DFT results

monoclinic VTiNbS6 [Cm], -2.25% uniaxial strain along [010]; vdW-DF-cx; magnetic moment per atom 0.18 μB/atom
Mn3GaVSe8 [R3m], +1% biaxial strain in the (0001) plane, other dimensions held; GGA-PBEsol (remark: doubtful); magnetic moment per atom 0.49 μB/atom
orthorhombic Ca2CoPdZn [Imm2]; GGA-PBEsol; magnetic moment per atom 0.06 μB/atom
trigonal Mg6Co2Ag [P-3m1]; HSE12s; magnetic moment per atom 0.41 μB/atom
InCoGaF6 [C2]; HSE06 hybrid DFT; magnetic moment per atom 0.33 μB/atom
Ni, +0.75% uniaxial strain along [111]; r2SCAN+SOC; magnetic moment per atom 0.72 μB/atom; vs experiment: unstrained Ni (Fm-3m): saturation moment per atom 0.6 μB (bulk value)
Co8Ga [I4/mmm]; r2SCAN meta-GGA; magnetic moment per atom 1.54 μB/atom
CuAu-type NiPt; DFT-LDA; magnetic moment per atom 0.37 μB/atom; vs experiment: NiPt (disordered, Fm-3m): saturation moment per atom 0.25 μB (disordered, vibrating sample magnetometer)
tetragonal Bi2RuScO6 [P4/mmm]; GGA-PBEsol; magnetic moment per atom 0.11 μB/atom
tetragonal Bi2RuFeO6 [P4/mmm], at 10 GPa; r2SCAN meta-GGA; magnetic moment per atom 0.62 μB/atom
orthorhombic Fe2PtAu3Ir2 [Pmmm], +0.8% biaxial strain in the (010) plane; GGA-PBEsol; magnetic moment per atom 1.04 μB/atom
monoclinic V3Pd7 [C2/m], spins alternating (010) planes; r2SCAN meta-GGA; magnetic moment per atom 0.00 μB/atom
orthorhombic CoNi3Se2S2 [Cmm2]; optB86b-vdW; magnetic moment per atom 0.18 μB/atom
Ni7Sn [Fm-3m]; GGA-PBEsol (remark: doubtful: a reported test of magnetic order or of stability may not show what is said of it); magnetic moment per atom 0.30 μB/atom
monoclinic MnGeSe4 [C2/m], on the lattice of MnGeS4; GGA-PBEsol; magnetic moment per atom 0.44 μB/atom
trigonal Ba3SrFe2O9 [P-3m1]; GGA-PBEsol; magnetic moment per atom 0.00 μB/atom
tetragonal DyCu2Si2 [I4/mmm], +1% uniaxial strain along [001]; GGA-PBEsol; magnetic moment per atom 0.94 μB/atom
tetragonal Hf2FeAl [P4/mmm], spins parallel; AM05; magnetic moment per atom 0.22 μB/atom
tetragonal Np2Pt2Sn [P4/mbm]; r2SCAN meta-GGA; magnetic moment per atom 1.49 μB/atom
tetragonal Cu2FeGaSe4 [I-42m]; GGA-PBEsol; magnetic moment per atom 0.49 μB/atom
rhombohedral MnFe3Ge4 [R3], on the lattice of MnFe3Si4; GGA-PBEsol; magnetic moment per atom 0.12 μB/atom
AlB2-type PuB2, +3% uniaxial strain along [0001]; v2-sregTM (remark: not the ground state); magnetic moment per atom 1.27 μB/atom
tetragonal BaLaMn2S5 [P4/mmm], +1.5% biaxial strain in the (001) plane; HSE12s; magnetic moment per atom 1.00 μB/atom
cubic InCr4NiSe8 [F-43m], +2.25% uniaxial strain along [001], other dimensions held; GGA-PBEsol (remark: doubtful); magnetic moment per atom 0.78 μB/atom